DFT results

Mo2Rh2Pt5 in C2/m was studied in DFT (r2SCAN), where its real part ε1 of the complex permittivity for 633 nm light equals -14 and its ε″(633 nm) equals 50.